1. Hf5VRh4 (space group P4/mmm, No. 123): DFT-r2SCAN nearest-neighbour bond length d(Hf–Rh) 2.79 angstrom, nearest-neighbour bond length d(Hf–V) 2.85 angstrom
2. ZrCoNi2 (space group P4/mmm, No. 123): DFT-r2SCAN dNN(Ni–Ni) 2.60 angstrom, nearest-neighbour bond length d(Zr–Co) 2.60 angstrom
3. LiSrCuF6 (space group P312, No. 149): DFT-r2SCAN nearest-neighbour bond length d(Cu–F) 1.89 angstrom, nearest-neighbour bond length d(Li–F) 2.00 angstrom, nearest-neighbour bond length d(Sr–F) 2.43 angstrom
4. CeCu4Al8 (space group I4/mmm, No. 139): DFT-r2SCAN nearest-neighbour bond length d(Cu–Al) 2.56 angstrom, dNN(Cu–Cu) 2.56 angstrom, dNN(Al–Al) 2.67 angstrom, nearest-neighbour bond length d(Ce–Al) 3.07 angstrom
5. RaCeAs2 (space group R-3m, No. 166): r2SCAN+rVV10 nearest-neighbour bond length d(Ce–As) 2.96 angstrom, nearest-neighbour bond length d(Ra–As) 3.42 angstrom
6. SiTe (space group Cmc2_1, No. 36): r2SCAN+rVV10 dNN(Si–Si) 2.37 angstrom, nearest-neighbour bond length d(Si–Te) 2.54 angstrom
7. CsVF5 (space group C2/c, No. 15): r2SCAN+U nearest-neighbour bond length d(V–F) 1.81 angstrom, nearest-neighbour bond length d(Cs–F) 3.03 angstrom
8. PdV2O6 (space group C2/m, No. 12): DFT-r2SCAN nearest-neighbour bond length d(V–O) 1.66 angstrom, nearest-neighbour bond length d(Pd–O) 1.96 angstrom
9. Ac2Ga2S (space group R-3m, No. 166): r2SCAN+rVV10 dNN(Ga–Ga) 2.54 angstrom, nearest-neighbour bond length d(Ac–S) 3.10 angstrom
10. AgCdCl4 (space group P2_1/c, No. 14): r2SCAN+rVV10 nearest-neighbour bond length d(Ag–Cl) 2.47 angstrom, nearest-neighbour bond length d(Cd–Cl) 2.59 angstrom
11. Hf3Zr3CoGa2 (space group P-62m, No. 189): DFT-r2SCAN nearest-neighbour bond length d(Zr–Co) 2.56 angstrom, nearest-neighbour bond length d(Hf–Ga) 2.90 angstrom
12. K8ThMo6O24 (space group P-1, No. 2): DFT-r2SCAN nearest-neighbour bond length d(Mo–O) 1.74 angstrom, nearest-neighbour bond length d(Th–O) 2.32 angstrom, nearest-neighbour bond length d(K–O) 2.62 angstrom
13. La2CrN3 (space group C2/c, No. 15): DFT-r2SCAN nearest-neighbour bond length d(Cr–N) 1.83 angstrom, nearest-neighbour bond length d(La–N) 2.52 angstrom
14. Sc3AsSe (space group P2_1/m, No. 11): DFT-r2SCAN nearest-neighbour bond length d(Sc–Se) 2.66 angstrom, nearest-neighbour bond length d(Sc–As) 2.74 angstrom
15. Sr2PdCu (space group P2_1/m, No. 11): DFT-r2SCAN nearest-neighbour bond length d(Pd–Cu) 2.61 angstrom, nearest-neighbour bond length d(Sr–Cu) 3.14 angstrom
16. C13H16Cl2N4O4S (space group P-1, No. 2): r2SCAN+rVV10 nearest-neighbour bond length d(H–N) 1.02 angstrom, nearest-neighbour bond length d(C–H) 1.08 angstrom, nearest-neighbour bond length d(C–O) 1.21 angstrom, nearest-neighbour bond length d(C–N) 1.33 angstrom, dNN(C–C) 1.39 angstrom, nearest-neighbour bond length d(O–S) 1.44 angstrom
17. TlSr2AtO6 (space group R3): DFT-r2SCAN nearest-neighbour bond length d(At–O) 2.14 angstrom, nearest-neighbour bond length d(Tl–O) 2.24 angstrom, nearest-neighbour bond length d(Sr–O) 2.49 angstrom
18. NaAgPuBr6 (space group P-31c): r2SCAN+rVV10 nearest-neighbour bond length d(Pu–Br) 2.76 angstrom, nearest-neighbour bond length d(Ag–Br) 2.84 angstrom, nearest-neighbour bond length d(Na–Br) 2.91 angstrom
19. Pt8Ag (space group I4/mmm, No. 139): DFT-r2SCAN nearest-neighbour bond length d(Pt–Ag) 2.79 angstrom, dNN(Pt–Pt) 2.79 angstrom
20. Cs2LiMnCl6 (space group C2/m, No. 12): r2SCAN+U+rVV10 nearest-neighbour bond length d(Mn–Cl) 2.33 angstrom, nearest-neighbour bond length d(Li–Cl) 2.51 angstrom, nearest-neighbour bond length d(Cs–Cl) 3.51 angstrom
21. NiPtRhO6 (space group P-31c, No. 163): r2SCAN+U nearest-neighbour bond length d(Rh–O) 1.95 angstrom, nearest-neighbour bond length d(Pt–O) 1.97 angstrom, nearest-neighbour bond length d(Ni–O) 2.06 angstrom
22. CaLaSe2 (space group P4/mmm, No. 123): r2SCAN+rVV10 nearest-neighbour bond length d(Ca–Se) 3.00 angstrom, nearest-neighbour bond length d(La–Se) 3.00 angstrom
23. La3FeAl3Si2 (space group P-62m): DFT-r2SCAN nearest-neighbour bond length d(Fe–Al) 2.73 angstrom, nearest-neighbour bond length d(Al–Si) 2.89 angstrom, nearest-neighbour bond length d(La–Fe) 2.94 angstrom
24. CeAmSe3 (space group Cmcm, No. 63): r2SCAN+rVV10 nearest-neighbour bond length d(Ce–Se) 2.83 angstrom, nearest-neighbour bond length d(Am–Se) 2.92 angstrom
25. CuSO4 (space group P-42c, No. 112): DFT-r2SCAN nearest-neighbour bond length d(S–O) 1.49 angstrom, nearest-neighbour bond length d(Cu–O) 1.96 angstrom
26. BaNiNpO6 (space group C2, No. 5): r2SCAN+U nearest-neighbour bond length d(Ni–O) 1.89 angstrom, nearest-neighbour bond length d(Np–O) 1.95 angstrom, nearest-neighbour bond length d(Ba–O) 2.65 angstrom
27. Pd4AgZn5 (space group P4/mmm): DFT-r2SCAN nearest-neighbour bond length d(Pd–Zn) 2.63 angstrom, nearest-neighbour bond length d(Ag–Zn) 2.78 angstrom
28. Li6WAs4 (space group P63mc): DFT-r2SCAN nearest-neighbour bond length d(W–As) 2.37 angstrom, nearest-neighbour bond length d(Li–As) 2.62 angstrom
29. Zr5Ga4 (space group P6_3/mcm, No. 193): DFT-r2SCAN nearest-neighbour bond length d(Zr–Ga) 2.71 angstrom, dNN(Zr–Zr) 2.88 angstrom
30. La2Rh3CuP4 (space group P-4m2, No. 115): DFT-r2SCAN nearest-neighbour bond length d(Rh–P) 2.35 angstrom, nearest-neighbour bond length d(Cu–P) 2.46 angstrom, nearest-neighbour bond length d(La–P) 3.15 angstrom
31. Mg5Ge3 (space group I4/mcm, No. 140): DFT-r2SCAN dNN(Ge–Ge) 2.48 angstrom, nearest-neighbour bond length d(Mg–Ge) 2.68 angstrom
32. Cu2O3 (space group Ia-3, No. 206): DFT-r2SCAN nearest-neighbour bond length d(Cu–O) 1.86 angstrom